First-principles data

When a Mn-on-Ti substitution (Mn_Ti) in rhombohedral barium metatitanate (with the pure elements as reservoirs) is calculated with r²SCAN with HSE06 band edges (remark: not checked against measurements), the formation energy with Fermi level in mid gap is 4.43 eV and the most stable charge with Fermi level in mid gap is 0.00 e. We ran DD-RSH-CAM on a Sr-on-In substitution (Sr_In) in wurtzite indium mononitride (remark: an unsure finite-size correction; a charge may not be stable; this method missed its lab check) and found that its transition level above valence band (0/-1) is 0.63 eV and its transition level below conduction band (0/-1) is 0.05 eV. We ran DD-PBE0 on HSE06 geometries on a vanadium-on-Si substitution adjacent to a F-on-C substitution in 4H-carborundum (4H polytype, charge 0, spin 1, on the hexagonal site of Si and the quasi-cubic site of C, about Cs symmetry, nucleus: Si with 4 C at 1.87 to 1.90 Å, 3.16 Å from the atom with the most spin, mean of 2 alike) (remark: the isotropic part lacks core polarization) and found that its isotropic ²⁹Si hyperfine coupling a is -9.21 MHz and its axial ²⁹Si hyperfine coupling b (A∥ = a + 2b) is -0.65 MHz. We ran r²SCAN on Au at an interstitial site (Au_i) in LiNbO3-type lithium metatantalate (remark: the guest may have taken a host atom's site) and found that its distance from the Au atom to its nearest neighbour, O (charge +5) is 2.01 Å, its distance from the Au atom to its nearest neighbour, O (charge +4) is 2.04 Å, its distance from the Au atom to its nearest neighbour, O (charge +2) is 2.05 Å and its distance from the Au atom to its nearest neighbour, O (charge +1) is 2.17 Å. We ran HSE06 on the Na–Ag complex (Na_Zn–Ag_Zn) in wurtzite zinc monoxide (charge 0, spin 1, about Cs symmetry, nucleus: Zn with 4 O at 1.95 to 2.02 Å, 3.25 Å from the atom with the most spin, mean of 2 alike) (remark: the isotropic part lacks core polarization) and found that its principal ⁶⁷Zn hyperfine value (smallest in size) is -3.67 MHz, its principal ⁶⁷Zn hyperfine value (middle in size) is -4.91 MHz and its principal ⁶⁷Zn hyperfine value (largest in size) is -5.23 MHz. When a W atom (bonded to 8 W at 2.51 to 3.32 Å and 2 Hf at 3.04 to 3.53 Å; 2.0 Å from the defect's centre; in the electrode's outer plane that the polarization points towards) at an O vacancy (2.0 Å into the orthorhombic Hf0.5Zr0.5O2 from the electrode's outer plane that the polarization points towards) in a stack of orthorhombic Hf0.5Zr0.5O2 film between (001)-oriented tungsten electrodes is calculated with LAK ΔSCF on r²SCAN geometries (remark: atoms' shifts narrowly missed their lab check; one small model of the interface), the core-level W 4f binding-energy shift (relative to the same atom without the defect) is -0.26 eV. When vacancy-mediated Nb diffusion in zirconium boride (ZrB2) (space group P6/mmm) (on Zr's site, paired with a vacancy of Zr) is calculated with r²SCAN, the Bader charge of Nb (at the transition state) is 1.27 e, the magnetic moment of Nb (at the transition state) is 0 μB, the relaxation volume (at the transition state) is 0.3 Å³, the shortest Nb-B distance (at the transition state) is 2.20 Å and the shortest Nb-Zr distance (at the transition state) is 2.74 Å. We ran r²SCAN+rVV10 on a neutral In atom on Si's site in clean Si(001)-2×1 with a lateral cell of four dimers (1.18 nm² cell) (remark: this method missed its lab check; may include the trapping of the dopant's carrier) and found that its segregation energy from the ninth atomic layer to the top atomic layer (negative if favourable) is -1.58 eV, its segregation energy from the ninth atomic layer to the second atomic layer (negative if favourable) is -0.91 eV, its segregation energy from the ninth atomic layer to the third atomic layer (between the dimer rows) (negative if favourable) is -0.53 eV, its segregation energy from the ninth atomic layer to the third atomic layer (under a dimer row) (negative if favourable) is -0.92 eV, its segregation energy from the ninth atomic layer to the fourth atomic layer (between the dimer rows) (negative if favourable) is -0.32 eV and its segregation energy from the ninth atomic layer to the fourth atomic layer (under a dimer row) (negative if favourable) is -0.26 eV.